Q: What does HSE06 ΔSCF give for a Ga atom (bonded to 1 H at 1.64 Å and 3 N at 1.94 to 1.97 Å; bonded to the added H; 0.9 Å into the GaN from the interface at the Ga face (0001) of GaN) at an O vacancy with added 2 H (charge 0; 0.7 Å into the amorphous Al2O3 from the interface at the Ga face (0001) of GaN) in a stack of Al2O3 on GaN(0001) (remark: atoms' shifts narrowly missed their lab check; one small model of the interface; the glass has partly ordered)?
A: The ΔE_B(Ga 2p) with respect to the mean E_B inside the GaN without the defect is 0.09 eV.

Q: What does optB88-vdW//rev-vdW-DF2 give for EtCp–SiI2 bond scission in adsorbed cyclo[C(CH2CH3)(SiI2)CHCHCHCH] on Co/Si-terminated CoSi2(110) (both fragments adsorbed) (remark: the same calculation in rev-vdW-DF2 missed its lab check)?
A: The forward barrier E_a,fwd, referenced to the adsorbed reactant is 0.61 eV.